First-principles data

HISS gives GaRhRuSc in F4̄3m a lowest zone-centre optic mode frequency (negative when imaginary) of 190.0 1/cm.